Task: estimate the r²SCAN+rVV10 result for an Nb(100) substrate with a pseudomorphic Pt coating (3 monolayers).
Answer: work function 5.33 eV, d_min(first layer–Nb_sub) 2.67 Å, first-layer Bader charge per atom -0.86 e, absolute Hirshfeld spin moment per atom of the top layer 0.00 Bohr magnetons and surface-layer d-band centre with respect to the Fermi level -2.21 eV

Q: What does HSE06 on r²SCAN geometries give for an O atom (bonded to 1 In and 2 Ga; 3.70 Å from the defect) at an O vacancy holding one H (charge +1; as H on metal; the missing O was bonded to 3 Ga; nearest metals Ga at 1.7 Å, Ga at 2.7 Å, Zn at 3.2 Å, Ga at 3.3 Å and Zn at 3.5 Å) in a-InGaZnO (In:Ga:Zn = 1:2:1) (remark: such values missed their lab check; a learned potential made the glass)?
A: The ¹⁷O quadrupolar coupling constant C_Q is 5.88 MHz.

Q: What does r²SCAN give for Ge substituting for N in β-N4Si3 (+1 charge state, on the 3-fold coordinated N site (N–Si = 1.73 Å))?
A: The Bader charge of one N atom 3.2 Å from the defect center is -2.33 e and the 3-atom average of the Si net atomic charge (Bader) at 3.7 Å from the defect center is 3.10 e.

Q: What does r²SCAN+rVV10//rev-vdW-DF2 give for the reaction CHCHC* → CHC* + CH* on Ru(10-15) (remark: not checked against measurements)?
A: The reaction energy with each species adsorbed separately is -0.46 eV.

Task: estimate the r²SCAN-D4//ωB97X-D3(BJ) result for the dissociation of FCN into CF and N in the gas phase (parent molecule: cyanogen fluoride) (remark: not checked against measurements).
Answer: bond dissociation energy at 0 K 7.13 eV

Q: What does r²SCAN-D4/SMD//B3LYP-D4 with 12 explicit outer waters give for the aqueous half-reaction [Cu(OH)2(H2O)3] + H⁺ + e⁻ ⇌ [Cu(OH)(H2O)] + 3 H2O (remark: the method's mean absolute error on like measurements is 0.30 V)?
A: The standard reduction potential vs. SHE is 0.33 V.

Q: What does r²SCAN+rVV10 give for one NH3 molecule in Si32C16O48H32 supercell representing OSG (SiCOH) with one CH2 bridge per three oxygen bridges (energetically preferred site in one glass model, centered 2.08 Å from the nearest atom of the unperturbed network, closest approach H–H at 2.28 Å, guest at rest) (remark: the glass is a bond-switching model)?
A: The net Bader charge on the molecule is 0.01 e, the longest molecular bond length is 1.021 Å, the maximum host-atom displacement is 0.50 Å and the strain energy of the glass network is 0.04 eV.

Q: What does r²SCAN give for N at the bcc Mo Σ9 (114)[1-10] symmetric tilt GB (0.84 nm² per solute atom) (remark: only its sign was checked against measurements)?
A: The solute-induced change in the work of separation per solute atom in the Rice-Wang model, solute staying where cleavage leaves it (negative = embrittling) is -0.02 eV and the segregation-induced change in ideal work of fracture per unit area, solute staying at its as-cleaved site is 0.00 J/m^2.

Q: What does HSE give for Sn substituting for Te in TeZn?
A: The minimum Sn–Zn interatomic distance in charge state +1 is 2.59 Å, the Sn off-site displacement, q = +1 is 0.41 Å, the minimum Sn–Zn interatomic distance in charge state 0 is 2.57 Å, the Sn off-site displacement, q = 0 is 0.07 Å, the minimum Sn–Zn interatomic distance in charge state -1 is 2.52 Å and the Sn off-site displacement, q = -1 is 0.06 Å.

Task: estimate the r²SCAN result for the Σ3 (55-7)/(-1-13)[1-10] asymmetric tilt grain boundary in fcc Ir (remark: not checked against measurements).
Answer: work of separation (W_sep) 4.53 J/m^2

Q: What does r²SCAN+rVV10//rev-vdW-DF2 give for the gas-to-solid reaction forming one MoSi2(s) from MoBr4(g) and 4/3 Si3H8(g), with 2 SiBr2(g) and 16/3 H2(g) as by-products (remark: this method missed its lab check, putting depositions too far uphill)?
A: The E_elec(products) − E_elec(reactants) is -0.75 eV, the ΔG at 200 °C with each gas at 1 bar is -3.55 eV, the ΔG at 300 °C with each gas at 1 bar is -4.07 eV and the ΔG at 400 °C with each gas at 1 bar is -4.59 eV.

Task: estimate the GGA-PBEsol result for Nb2PdS6 (space group C2/m) (r2SCAN-optimized geometry with lattice parameters b < c < a) (remark: without dispersion, so weakly bound layers or chains may lie too far apart; it has a gap, or nearly one, in some functional, so may be no metal).
Answer: vF (Fermi-surface average) 4.91 ×10⁵ m/s